Task: estimate the harmonic transition-state theory on RPBE//rev-vdW-DF2 result for the dissociation of adsorbed HCOOH into CHOH* and O* on Ru(10-15) bearing 1.2 2,3-dimethyl-1,3-butadiene per nm² (1.69 nm² cell, dmbd: 2,3-dimethylbutadiene) (remark: an adsorbed state may be short-lived).
Answer: base-10 logarithm of the forward reaction rate constant in s⁻¹ at 200 °C 5.6, base-10 logarithm of the forward reaction rate constant in s⁻¹ at 300 °C 6.9 and base-10 logarithm of the forward reaction rate constant in s⁻¹ at 400 °C 7.8

Task: estimate the harmonic transition-state theory on optB88-vdW//rev-vdW-DF2 result for HfH(NH)(ads) → Hf(NH)(ads) + H(ads) on HfN(100) with mixed Hf/N termination (remark: the same calculation in rev-vdW-DF2 missed its lab check on barriers).
Answer: base-10 logarithm of the forward reaction rate constant in s⁻¹ at 200 °C 2.9, base-10 logarithm of the forward reaction rate constant in s⁻¹ at 300 °C 4.8, base-10 logarithm of the forward reaction rate constant in s⁻¹ at 400 °C 6.1 and log10(k_rev/s⁻¹) at 300 °C, per site at unit coverages 10.4

Q: What does harmonic transition-state theory on r2SCAN+rVV10//rev-vdW-DF2 give for the reaction C2H2* → CHC* + H* on Si/Ti-terminated C54-TiSi2(131) (axes a < b < c) (remark: the same calculation in rev-vdW-DF2 missed its lab check on barriers)?
A: The base-10 logarithm of the forward reaction rate constant in s⁻¹ at 200 °C is -0.3, the base-10 logarithm of the forward reaction rate constant in s⁻¹ at 300 °C is 2.1, the base-10 logarithm of the forward reaction rate constant in s⁻¹ at 400 °C is 3.9, the log10(k_rev/s⁻¹) at 300 °C, per site at unit coverages is 6.1 and the log10 of the reaction probability per incident gas molecule at 300 °C is 0.0.

Task: estimate the harmonic transition-state theory on rev-vdW-DF2 result for RhCl(CO)2* + Si* -> Rh(CO)2* + SiCl* on Rh (100) (remark: this method missed its lab check on barriers; a lower path, on which other bonds change too, may exist).
Answer: log10 of the forward rate constant in s⁻¹ at 200 °C, per site at unit coverages 4.3, log10 of the forward rate constant in s⁻¹ at 300 °C, per site at unit coverages 5.8, log10 of the forward rate constant in s⁻¹ at 400 °C, per site at unit coverages 6.9 and log10(k_rev/s⁻¹) at 300 °C, per site at unit coverages 3.5

Task: estimate the harmonic transition-state theory on r2SCAN+rVV10//rev-vdW-DF2 result for the reaction Mo(PhMe)2* → Mo(PhMe)* + PhMe* on Mo(110) precovered with 9.1 NH per nm² (in-plane cell area 1.75 nm²) (remark: the same calculation in rev-vdW-DF2 missed its lab check on clean surfaces' barriers; the layer has a lower arrangement that the search missed; the path may rise further; only an estimate, as no saddle converged; may be too fast, as any rise to the separated fragments isn't counted).
Answer: base-10 logarithm of the forward reaction rate constant in s⁻¹ at 200 °C 5.7, base-10 logarithm of the forward reaction rate constant in s⁻¹ at 300 °C 6.9 and base-10 logarithm of the forward reaction rate constant in s⁻¹ at 400 °C 7.7

Q: What does harmonic transition-state theory on rev-vdW-DF2 give for the reaction CH3NC* → CH3N* + C* on Sc/Si-terminated ScSi(010) (axes c < a < b) (remark: this method missed its lab check on barriers)?
A: The base-10 logarithm of the forward reaction rate constant in s⁻¹ at 200 °C is 0.1, the base-10 logarithm of the forward reaction rate constant in s⁻¹ at 300 °C is 2.3, the base-10 logarithm of the forward reaction rate constant in s⁻¹ at 400 °C is 3.8 and the log10(k_rev/s⁻¹) at 300 °C, per site at unit coverages is 7.2.

Q: What does harmonic transition-state theory on RPBE//rev-vdW-DF2 give for the reaction Ru(acac)2(CO)2* → Ru(CH3C(O)CC(CH3)O)(acac)(CO)2* + H* on Al-terminated RuAl(100) (acac: acetylacetonate) (remark: the barrier may be far too high, as the path may not begin at the reactant's lowest pose)?
A: The base-10 logarithm of the forward reaction rate constant in s⁻¹ at 200 °C is -4.1, the base-10 logarithm of the forward reaction rate constant in s⁻¹ at 300 °C is -1.3 and the base-10 logarithm of the forward reaction rate constant in s⁻¹ at 400 °C is 0.7.

Q: What does harmonic transition-state theory on r2SCAN+rVV10//rev-vdW-DF2 give for the reaction HCHO* → HCO* + H* on Ir(111) precovered with 7.8 CO per nm² (1.03 nm² cell) (remark: the same calculation in rev-vdW-DF2 missed its lab check on clean surfaces' barriers; the layer rearranges into a higher form than its reference, and a lower one may exist; the saddle is mainly another motion than the bond's breaking)?
A: The base-10 logarithm of the forward reaction rate constant in s⁻¹ at 200 °C is 11.5, the base-10 logarithm of the forward reaction rate constant in s⁻¹ at 300 °C is 11.7, the base-10 logarithm of the forward reaction rate constant in s⁻¹ at 400 °C is 11.8 and the log10(k_rev/s⁻¹) at 300 °C, per site at unit coverages is 5.3.

Q: What does harmonic transition-state theory on rev-vdW-DF2 give for the decomposition of surface-bound SiH2I2 to surface-bound SiH2I and I on Si-terminated MnP-type RhSi(011) (b < a < c) bearing a F precoverage of 10.1 per nm² (in-plane cell area 1.58 nm²) (remark: this method missed its lab check on clean surfaces' barriers; the surface itself rearranges; the layer rearranges into a lower form than its reference; the layer has a lower arrangement that the search missed; the barrier may be too high, as the path starts above the reactants' lowest state; counts from the reactant's rearranged layer; the top may be too high, as its layer is in a higher form than the reactant's; may include a further rebuilding of the surface)?
A: The base-10 logarithm of the forward reaction rate constant in s⁻¹ at 200 °C is -21.6, the base-10 logarithm of the forward reaction rate constant in s⁻¹ at 300 °C is -15.8 and the base-10 logarithm of the forward reaction rate constant in s⁻¹ at 400 °C is -11.7.

Q: What does harmonic transition-state theory on rev-vdW-DF2 give for the reaction EtCpH* → (EtCp)* + H* on Ni/Si-terminated NiSi(111) precovered with 1.9 (EtCp) per nm² (1.54 nm² cell, EtCpH: 1-ethylcyclopentadiene) (remark: this method missed its lab check on clean surfaces' barriers)?
A: The base-10 logarithm of the forward reaction rate constant in s⁻¹ at 200 °C is 9.2, the base-10 logarithm of the forward reaction rate constant in s⁻¹ at 300 °C is 10.0, the base-10 logarithm of the forward reaction rate constant in s⁻¹ at 400 °C is 10.6 and the log10(k_rev/s⁻¹) at 300 °C, per site at unit coverages is 3.0.

Task: estimate the harmonic transition-state theory on r2SCAN+rVV10//rev-vdW-DF2 result for the reaction SiC(CH3)(NCH3)2* → Me-amd* + Si* on Co(0001) (Me-amd: N,N'-dimethylacetamidinate) (remark: the same calculation in rev-vdW-DF2 missed its lab check on barriers; no saddle was found on the path).
Answer: base-10 logarithm of the forward reaction rate constant in s⁻¹ at 200 °C 13.0, base-10 logarithm of the forward reaction rate constant in s⁻¹ at 300 °C 13.1, base-10 logarithm of the forward reaction rate constant in s⁻¹ at 400 °C 13.1 and log10(k_rev/s⁻¹) at 300 °C, per site at unit coverages 5.1

Q: What does harmonic transition-state theory on rev-vdW-DF2 give for ZrI2* + H* → ZrI* + HI* on Al-terminated D0₂₃-ZrAl3(110) (remark: this method missed its lab check on barriers; the path's real top is probably higher; only an estimate, as no saddle converged)?
A: The log10 of the forward rate constant in s⁻¹ at 200 °C, per site at unit coverages is -7.3, the log10 of the forward rate constant in s⁻¹ at 300 °C, per site at unit coverages is -3.6, the log10 of the forward rate constant in s⁻¹ at 400 °C, per site at unit coverages is -0.9 and the log10(k_rev/s⁻¹) at 300 °C, per site at unit coverages is 13.1.

Task: estimate the harmonic transition-state theory on rev-vdW-DF2 result for Ta(NH2)I4* + H* → Ta(NH2)I3* + HI* on the N-terminated ε-TaN(10-11) surface (remark: this method missed its lab check on barriers; the barrier may be far too high, as the path may not begin at the reactant's lowest pose; no saddle, and the path may rise further).
Answer: log10 of the forward rate constant in s⁻¹ at 200 °C, per site at unit coverages -11.2, log10 of the forward rate constant in s⁻¹ at 300 °C, per site at unit coverages -7.0, log10 of the forward rate constant in s⁻¹ at 400 °C, per site at unit coverages -4.1 and log10(k_rev/s⁻¹) at 300 °C, per site at unit coverages 2.9

Q: What does harmonic transition-state theory on r2SCAN+rVV10//rev-vdW-DF2 give for the reaction SiH3CH3* → CH3* + SiH3* on Co/Si-terminated CoSi(100) precovered with 2.6 acac per nm² (1.56 nm² cell, acac: acetylacetonate) (remark: the same calculation in rev-vdW-DF2 missed its lab check on clean surfaces' barriers; no saddle, and the path may rise further; the slab's lower magnetic state isn't used)?
A: The base-10 logarithm of the forward reaction rate constant in s⁻¹ at 200 °C is 0.5, the base-10 logarithm of the forward reaction rate constant in s⁻¹ at 300 °C is 2.2, the base-10 logarithm of the forward reaction rate constant in s⁻¹ at 400 °C is 3.3, the log10(k_rev/s⁻¹) at 300 °C, per site at unit coverages is 9.3 and the log10 of the reactive uptake coefficient at 300 °C, excluding site blocking by the layer is -10.1.

Q: What does harmonic transition-state theory on r2SCAN+rVV10//rev-vdW-DF2 give for the surface reaction Ni(CO)4(a) → Ni(CO)3(a) + CO(a) on Si-terminated NiSi2(111) with Cl preadsorbed at 7.8 atoms nm⁻² (in-plane cell area 1.15 nm²) (remark: the same calculation in rev-vdW-DF2 missed its lab check on clean surfaces' barriers; no saddle was found on the path; may be too fast, as any rise to the separated fragments isn't counted)?
A: The base-10 logarithm of the forward reaction rate constant in s⁻¹ at 200 °C is 0.7, the base-10 logarithm of the forward reaction rate constant in s⁻¹ at 300 °C is 3.5, the base-10 logarithm of the forward reaction rate constant in s⁻¹ at 400 °C is 5.5 and the log10 of the reactive uptake coefficient at 300 °C, excluding site blocking by the layer is -10.0.

Q: What does harmonic transition-state theory on rev-vdW-DF2 give for the reaction cyclo[CH(SiI3)CHCHCHCH]* → (Cp)* + SiI3* on Co/Si-terminated CoSi2(110) (remark: this method missed its lab check on barriers)?
A: The base-10 logarithm of the forward reaction rate constant in s⁻¹ at 200 °C is 5.7, the base-10 logarithm of the forward reaction rate constant in s⁻¹ at 300 °C is 7.3, the base-10 logarithm of the forward reaction rate constant in s⁻¹ at 400 °C is 8.4, the log10(k_rev/s⁻¹) at 300 °C, per site at unit coverages is -2.9 and the log10 of the reaction probability per incident gas molecule at 300 °C is 0.0.

Task: estimate the harmonic transition-state theory on RPBE//rev-vdW-DF2 result for the bond-breaking step Mo(PF3)2* → Mo(PF3)* + PF3* on the Mo/Si-terminated (110) slab of tetragonal MoSi2 (remark: a ligand is bound by another atom than usual; no saddle was found on the path).
Answer: base-10 logarithm of the forward reaction rate constant in s⁻¹ at 200 °C 12.4, base-10 logarithm of the forward reaction rate constant in s⁻¹ at 300 °C 12.7, base-10 logarithm of the forward reaction rate constant in s⁻¹ at 400 °C 12.8 and log10(k_rev/s⁻¹) at 300 °C, per site at unit coverages 10.7

Q: What does harmonic transition-state theory on r2SCAN+rVV10//rev-vdW-DF2 give for F loss from adsorbed IrF6 to give IrF5* and F* on the Al/Ir termination of IrAl(110) after preadsorption of 3.9 C2H5/nm² (in-plane cell area 1.02 nm²) (remark: the same calculation in rev-vdW-DF2 missed its lab check on clean surfaces' barriers; may be too fast, as any rise to the separated fragments isn't counted)?
A: The base-10 logarithm of the forward reaction rate constant in s⁻¹ at 200 °C is 12.5, the base-10 logarithm of the forward reaction rate constant in s⁻¹ at 300 °C is 12.5, the base-10 logarithm of the forward reaction rate constant in s⁻¹ at 400 °C is 12.5 and the log10 of the reactive uptake coefficient at 300 °C, excluding site blocking by the layer is 0.0.

Task: estimate the harmonic transition-state theory on optB88-vdW//rev-vdW-DF2 result for the reaction SiN(CH3)2* + H* → HN(CH3)2* + Si* on Si-terminated ZrSi2(021) (axes c < a < b) (remark: the same calculation in rev-vdW-DF2 missed its lab check on barriers; the saddle is only one stage's, and another may be higher; DFT didn't follow the whole path).
Answer: log10 of the forward rate constant in s⁻¹ at 200 °C, per site at unit coverages -6.0, log10 of the forward rate constant in s⁻¹ at 300 °C, per site at unit coverages -2.9, log10 of the forward rate constant in s⁻¹ at 400 °C, per site at unit coverages -0.6 and log10(k_rev/s⁻¹) at 300 °C, per site at unit coverages 3.7

Q: What does harmonic transition-state theory on optB88-vdW//rev-vdW-DF2 give for splitting of chemisorbed AlFI2 into adsorbed AlI2 and a fluorine adatom on Al-terminated Ni2Al3(10-11) (remark: the same calculation in rev-vdW-DF2 missed its lab check on barriers)?
A: The base-10 logarithm of the forward reaction rate constant in s⁻¹ at 200 °C is 7.1, the base-10 logarithm of the forward reaction rate constant in s⁻¹ at 300 °C is 8.1, the base-10 logarithm of the forward reaction rate constant in s⁻¹ at 400 °C is 8.8, the log10(k_rev/s⁻¹) at 300 °C, per site at unit coverages is 9.9 and the log10 of the reaction probability per incident gas molecule at 300 °C is 0.0.

Task: estimate the harmonic transition-state theory on optB88-vdW//rev-vdW-DF2 result for the reaction MoH(Cp)* → MoH* + (Cp)* on Si-terminated Mo5Si3(110) (remark: the same calculation in rev-vdW-DF2 missed its lab check on barriers; the saddle has no imaginary mode on a rigid slab).
Answer: base-10 logarithm of the forward reaction rate constant in s⁻¹ at 200 °C -14.9, base-10 logarithm of the forward reaction rate constant in s⁻¹ at 300 °C -10.0, base-10 logarithm of the forward reaction rate constant in s⁻¹ at 400 °C -6.6 and log10(k_rev/s⁻¹) at 300 °C, per site at unit coverages 11.1

Q: What does harmonic transition-state theory on optB88-vdW//rev-vdW-DF2 give for the reaction CH3* → CH2* + H* on Al-terminated NiAl(100) (remark: the same calculation in rev-vdW-DF2 missed its lab check on barriers)?
A: The base-10 logarithm of the forward reaction rate constant in s⁻¹ at 200 °C is -0.7, the base-10 logarithm of the forward reaction rate constant in s⁻¹ at 300 °C is 1.5, the base-10 logarithm of the forward reaction rate constant in s⁻¹ at 400 °C is 3.0 and the log10(k_rev/s⁻¹) at 300 °C, per site at unit coverages is -0.7.

Q: What does harmonic transition-state theory on RPBE//rev-vdW-DF2 give for the reaction (Cp)* → cyclo[CCHCHCHCH]* + H* on Ni-terminated δ-Ni2Si(100) (axes b < a < c) precovered with 15.3 Si per nm² (in-plane cell area 1.05 nm²) (remark: the surface itself rearranges; the barrier may be too high, as the path starts above the reactants' lowest state)?
A: The base-10 logarithm of the forward reaction rate constant in s⁻¹ at 200 °C is 2.0, the base-10 logarithm of the forward reaction rate constant in s⁻¹ at 300 °C is 4.1 and the base-10 logarithm of the forward reaction rate constant in s⁻¹ at 400 °C is 5.7.

Q: What does harmonic transition-state theory on RPBE//rev-vdW-DF2 give for the reaction HF* → F* + H* on Ru/Si-terminated CsCl-type RuSi(110) precovered with 10.3 F per nm² (0.97 nm² cell) (remark: the surface itself rearranges; the layer rearranges into a lower form than its reference; the layer has a lower arrangement that the search missed; the barrier may be too high, as the path starts above the reactants' lowest state; counts from the reactant's rearranged layer; the top may be too high, as its layer is in a higher form than the reactant's; the search may have missed a lower arrangement of the layer; may include a further rebuilding of the surface; the layer is metastable; a lower path, on which other bonds change too, may exist)?
A: The base-10 logarithm of the forward reaction rate constant in s⁻¹ at 200 °C is -6.2, the base-10 logarithm of the forward reaction rate constant in s⁻¹ at 300 °C is -2.9 and the base-10 logarithm of the forward reaction rate constant in s⁻¹ at 400 °C is -0.5.